First-principles data

We ran LDA on cubic perovskite NaTaO3 and found that its a-axis length is 3.925 angstrom, its density ρ is 6.920 g/cm³, its mean nearest-neighbor separation is 2.125 angstrom and its avg. distance from Ta to its 6 NNs is 1.962 angstrom. As measured, NaTaO3 (Pm-3m) has a = 3.89 Å (perovskite, cubic perovskite cell). As measured, NaTaO3 (perovskite type, Pnma) has a density of 7.119 g/cm³ (X-ray cell volume).

When SiGe in P3m1, No. 156 is calculated with PBE, the a-axis length is 3.953 angstrom and the cell length c is 6.524 angstrom.